According to r2SCAN, Bi3(BF4)2F7 [P-42m] has a share of Bi s in the valence edge of 30 %.